Simulation summary

Zn2OS in I-42d, (110) surface, 8.7 Å film
functional: HSE06
calculated band gap: 2.9 eV
expt.: ZnO0.5S0.5 (alloy): band gap 2.6 eV (films by pulsed laser deposition and ALD)

Y5Bi4Se in I4/m, No. 87, (100)-oriented surface, 19.4 Å film
functional: HSE06
calculated band gap: 0.0 eV

RbTiSe2, (001)-cut slab, about 8 Å thick (on the ordered crystal's own axes)
functional: HISS
calculated band gap: 2.2 eV

In3GaS4 in Cm
functional: HSE06+D3(BJ)
calculated band gap: 1.7 eV

Ti3Ag in P4/nmm, No. 129
functional: HSE06
calculated band gap: 0.0 eV

Mn2Pt5Zn in Pbam, No. 55, (100)-oriented surface, 8.1 Å film
functional: HSE06
calculated band gap: 0.0 eV

HgSnSe in P3m1, No. 156, (11-20)-oriented surface, 6.2 Å film
functional: HSE06
calculated band gap: 1.8 eV

GaAl2AsSb2 in I-4m2, No. 119
functional: PBEsol+D3(BJ)
calculated band gap: 0.4 eV

GeSiC2 in Ama2, No. 40, (100)-oriented surface, 7.9 Å film
functional: r2SCAN
calculated band gap: 0.2 eV

MgZn2S3 in Imm2, No. 44
functional: HSE06
calculated band gap: 3.7 eV

Nb2Pd in Fmmm
functional: PBEsol
calculated band gap: 0.0 eV

Y2CrMoCSi2 in Cm, (010) surface, 7.4 Å film
functional: HSE06
calculated band gap: 0.0 eV